Q: What does r²SCAN+rVV10 give for CsRbAuTl2In4 in I4mm, tetragonal?
A: The mean surface energy of the equilibrium shape is 0.28 J/m², the share of the equilibrium shape on its main form of face is 57 %, the flatness of the equilibrium shape is 2.54, the elongation of the equilibrium shape is 1, the sphericity of the equilibrium shape is 0.78 and the formation energy of a 5 nm particle is -0.138 eV per atom.

Task: estimate the r²SCAN result for Mg2VRh4Al in Fd-3m, cubic.
Answer: mean surface energy of the equilibrium shape 2.01 J/m², flatness of the equilibrium shape 1, elongation of the equilibrium shape 1, sphericity of the equilibrium shape 0.94 and formation energy of a 5 nm particle -0.473 eV per atom

Q: What does r²SCAN give for Y10Hf13N24 in P-3m1?
A: The mean surface energy of the equilibrium shape is 1.04 J/m², the share of the equilibrium shape on its main form of face is 68 %, the flatness of the equilibrium shape is 3.94, the elongation of the equilibrium shape is 1, the sphericity of the equilibrium shape is 0.66 and the formation energy of a 5 nm particle is -1.795 eV per atom.

Q: What does r²SCAN give for Ag3Al2O4 in P-3m1?
A: The mean surface energy of the equilibrium shape is 1.09 J/m², the share of the equilibrium shape on its main form of face is 47 %, the flatness of the equilibrium shape is 1, the elongation of the equilibrium shape is 1.52, the sphericity of the equilibrium shape is 0.86 and the formation energy of a 5 nm particle is -1.814 eV per atom.

Task: estimate the r²SCAN result for La3Mg3HfTaO12 in Ia-3 (remark: with most of the surface rearranged).
Answer: mean surface energy of the equilibrium shape 1.42 J/m², share of the equilibrium shape on its main form of face 48 %, flatness of the equilibrium shape 1, elongation of the equilibrium shape 1, sphericity of the equilibrium shape 0.96 and formation energy of a 5 nm particle -3.318 eV per atom

Task: estimate the r²SCAN result for dysprosium orthogallate (DyGaO3) in Ia-3, cubic (remark: with most of the surface rearranged).
Answer: mean surface energy of the equilibrium shape 1.45 J/m², flatness of the equilibrium shape 1, elongation of the equilibrium shape 1, sphericity of the equilibrium shape 0.95 and formation energy of a 5 nm particle -2.887 eV per atom

Task: estimate the r²SCAN result for Tl2OsO5 in P63/m, hexagonal.
Answer: mean surface energy of the equilibrium shape 0.20 J/m², flatness of the equilibrium shape 1.8, elongation of the equilibrium shape 1, sphericity of the equilibrium shape 0.91 and formation energy of a 5 nm particle -0.991 eV per atom

Task: estimate the r²SCAN+rVV10 result for thorium oxyfluoride (ThOF2) in P-3c1, trigonal (face: (0 0 1)).
Answer: mean surface energy of the equilibrium shape 1.13 J/m², share of the equilibrium shape on its main form of face 37 %, flatness of the equilibrium shape 1.28, elongation of the equilibrium shape 1, sphericity of the equilibrium shape 0.93 and formation energy of a 5 nm particle -4.288 eV per atom